Computed values

Calculations on the reaction MoH2(C5H5)* + H2 → MoH3(C5H5)* + H* (with that H on an atom that held the fragment) on methylated amorphous SiO2 (a model of SiOCH), with 2.8 Si-CH3 and 1.4 OH per nm², carrying the product of O-H* + MoCp2H2 → O-MoH2(C5H5)* + CpH (1.45 nm² surface unit cell, gas-phase pressure of 10 Pa) with transition-state theory on optB88-vdW//r2SCAN+rVV10 (remark: not checked against measurements; one patch of a glass that a learned potential made; the slab may have a lower form; with estimated vibrations) yield an Arrhenius activation energy at 250 °C, relative to the adsorbed state of 1.49 eV, a base-10 logarithm of the unimolecular rate constant from the adsorbed state in s⁻¹ at 250 °C of -1.0 and a log10(r_fwd / s⁻¹) per site at 250 °C, reverse reaction neglected of -10.3.
Calculations on the reaction [C4H9S]* + RuCpEt(CO)2 → [C4H9S]Ru(C5H5)Et(CO)* + CO (RuCpEt(CO)2 = dicarbonyl(cyclopentadienyl)(ethyl)ruthenium) at a full inhibitor layer of butanethiol (bound by BuSH → C4H9S* + ½ H2; 5.6 per nm²), less one molecule per cell, on clean TiN(100) surface (1.78 nm² surface unit cell, gas-phase pressure of 10 Pa) with transition-state theory on rev-vdW-DF2//r2SCAN+rVV10 (remark: not checked against measurements; a higher saddle may lie on the way; from a constrained structure, not a true saddle; its electronic state is in doubt; the reference layer relaxed to a lower form; with estimated vibrations) yield an Arrhenius activation energy at 250 °C, relative to the adsorbed state of 3.41 eV and a base-10 logarithm of the unimolecular rate constant from the adsorbed state in s⁻¹ at 250 °C of -20.9.
Calculations on the reaction O-H* + ZrCp(NMe2)3 → O-Zr(C5H5)(NMe2)2* + HNMe2 (ZrCp(NMe2)3 = (cyclopentadienyl)tris(dimethylamido)zirconium) at a full inhibitor layer of (dimethylamino)trimethylsilane (bound by SiMe3(NMe2) + H* → SiC3H9* + C2H7N; 2.5 per nm²) on amorphous HfO2 with 6.7 OH per nm² (1.19 nm² cell, gas at 10 Pa) with transition-state theory on ωB97M-V//r2SCAN+rVV10 (remark: not checked against measurements; a surface atom is drawn up, over an unknown barrier; an unconfirmed saddle; one patch of a glass that a learned potential made; with estimated vibrations) yield an Arrhenius activation energy at 250 °C, relative to the adsorbed state of 2.08 eV, a base-10 logarithm of the unimolecular rate constant from the adsorbed state in s⁻¹ at 250 °C of -10.3, a log10 kr (reverse reaction, kr in s⁻¹) at 250 °C of 3.3 and a log10 of the reactive sticking coefficient at 250 °C of -21.5.
With transition-state theory on r2SCAN+rVV10, we obtain for the reaction [C6H6N]* + Hf(MeCp)2Me(OMe) → Me* + [C6H6N]Hf(MeCp)2(OMe) (Hf(MeCp)2Me(OMe) = methoxo(methyl)bis(methylcyclopentadienyl)hafnium) at a full inhibitor layer of aniline (bound by aniline → C6H6N* + ½ H2; 5.4 per nm²), less one molecule per cell, on pristine Cu(111) (1.48 nm² surface unit cell, gas-phase pressure of 10 Pa) (remark: not checked against measurements; a surface atom is drawn up, over an unknown barrier; from a constrained structure, not a true saddle; the top may be a constrained point on the way into the layer; with estimated vibrations) an Arrhenius activation energy at 250 °C, relative to the adsorbed state of 2.29 eV, a base-10 logarithm of the unimolecular rate constant from the adsorbed state in s⁻¹ at 250 °C of -10.5, a log10 kr (reverse reaction, kr in s⁻¹) at 250 °C of 6.0 and a log10 of the reactive sticking coefficient at 250 °C of -24.4.
With transition-state theory on optB88-vdW//r2SCAN+rVV10, we obtain for the reaction [C6H6N]* + WF6 → F* + [C6H6N]WF5* at a full inhibitor layer of aniline (bound by aniline → C6H6N* + ½ H2; 2.7 per nm²) on pristine W(110) (1.48 nm² surface unit cell, gas-phase pressure of 10 Pa) (remark: not checked against measurements; from a constrained structure, not a true saddle; the adsorbed precursor is ionized, so this holds only at about one per cell; with estimated vibrations) an Arrhenius activation energy at 400 °C, relative to the adsorbed state of 1.25 eV, a base-10 logarithm of the unimolecular rate constant from the adsorbed state in s⁻¹ at 400 °C of 2.8 and a log10(r_fwd / s⁻¹) per site at 400 °C, reverse reaction neglected of -0.6.